1. InGaZnO<sub>4</sub> (indium gallium zinc oxide) in No. 10, Zn on the In site, Ga and Zn ordered in rows, charge +1, spin 1, on the In site with 6 O at a mean 2.19 Å, about Cs symmetry, nucleus: Zn with 4 O at 1.95 to 2.06 Å, 2.06 Å from the atom with the most spin, mean of 2 alike: r2SCAN on HSE06 geometries (remark: the isotropic part lacks core polarization) ⁶⁷Zn Fermi contact parameter a -14.3 MHz, ⁶⁷Zn dipolar hyperfine coupling T (A∥ = a<sub>iso</sub> + 2T) 2.98 MHz
2. B4 zinc(II) oxide, interstitial N, charge +2, spin 1/2, about Cs symmetry, nucleus: Zn with 3 O at 1.92 to 1.93 Å, 2.92 Å from the atom with the most spin, mean of 2 alike: DFT-HSE06 (remark: this charge is never the stable one; the isotropic part lacks core polarization) ⁶⁷Zn Fermi contact parameter a 3.94 MHz, ⁶⁷Zn dipolar hyperfine coupling T (A∥ = a<sub>iso</sub> + 2T) 0.56 MHz